{"compound": "baddeleyite (zirconia)", "system": "defect pair of a native oxygen interstitial and hafnium incorporated on the zirconium sublattice, charge +1, spin 1/2, about C1 symmetry, nucleus: Zr with 7 O at 2.07 to 2.27 Å, 3.23 Å from the atom with the most spin", "method": "r2SCAN on HSE06 geometries", "remark": "this charge is never the stable one; the isotropic part is numerically unsure by about 3 MHz; the isotropic part lacks core polarization; in a test radical the isotropic part was over 25% off the all-electron value", "isotropic ⁹¹Zr hyperfine coupling a [MHz]": 3.25}
{"compound": "HfZrO4", "space_group": "Pc", "system": "Ga on Hf's site next to interstitial H, polar orthorhombic phase, Hf and Zr in alternate (001) planes, charge +1, spin 1/2, about C1 symmetry, nucleus: Zr with 7 O at 2.04 to 2.28 Å, 2.14 Å from the atom with the most spin", "method": "DD-PBE0 on HSE06 geometries", "remark": "a lower, rearranged state exists; the isotropic part is numerically unsure by about 3 MHz; the isotropic part lacks core polarization", "isotropic ⁹¹Zr hyperfine coupling a [MHz]": 7.13}
{"compound": "ZrSiO4 (zirconium silicate)", "space_group": "I41/amd", "system": "defect pair of interstitial hydrogen and lanthanum incorporated on the zirconium sublattice, charge -1, spin 1/2, about C1 symmetry, nucleus: Zr with 8 O at 2.15 to 2.36 Å, with the most spin", "method": "r2SCAN on HSE06 geometries", "remark": "hardly checked against measurements for such a metal; this charge is never the stable one; much of the isotropic part may be the PAW potential's error; the isotropic part is numerically unsure by about 3 MHz; the orbital term is left out, and may be large; the isotropic part lacks core polarization; in a test radical the isotropic part was over 25% off the all-electron value", "isotropic ⁹¹Zr hyperfine coupling a [MHz]": 169}
{"compound": "HfO2 (hafnium oxide)", "space_group": "Pca21", "system": "defect pair of zirconium incorporated on the hafnium sublattice and yttrium incorporated on the hafnium sublattice, charge +1, spin 1, about C1 symmetry, nucleus: Zr with 7 O at 2.03 to 2.26 Å, part of the defect, 4.37 Å from the atom with the most spin", "method": "PBEsol on HSE06 geometries", "remark": "the isotropic part is numerically unsure by about 3 MHz; the electron may be partly the host's own; the isotropic part lacks core polarization", "isotropic ⁹¹Zr hyperfine coupling a [MHz]": 0.09}